CaZrTi2O7 (C2), P substituting for O (site 3 of 4), 1 in 21 / HSE06 / calculated largest energy gap near the Fermi level 1.868 eV / calculated E_LUMO − E_HOMO 1.868 eV / net spin magnetic moment per cell 1 μ_B / maximum atom-resolved spin moment 0.461 μ_B
rock-salt MgSe (Fm-3m), Ag substituting for Mg, 1 in 27 / r²SCAN+D3(BJ) / calculated largest energy gap near the Fermi level 2.122 eV / calculated E_LUMO − E_HOMO 0.000 eV; vs observed: undoped MgSe (zinc blende, F-43m): band gap 4.05 eV (300 K)
Al2 Ca1 O4 (P2_1/m, no. 11), H-for-O substitution (H_O) (site 3 of 4), dopant: H, 12.5% / GGA-PBEsol / calculated largest energy gap near the Fermi level 4.294 eV
BaCu2O2 (I41/amd), As substituting for O, 1 in 12 / r²SCAN+D4 / calculated largest energy gap near the Fermi level 0.773 eV / calculated E_LUMO − E_HOMO 0.305 eV